Calculated properties

SiAs, sheet by HSE -> conduction band minimum below the vacuum level 3.4 eV
SnAsSe3 (R-3), 2D sheet, 2 layers by rev-vdW-DF2 -> ⟨d_NN⟩ 2.505 angstrom, thickness excluding van der Waals radii 10.48 angstrom, average interlayer spacing 6.851 angstrom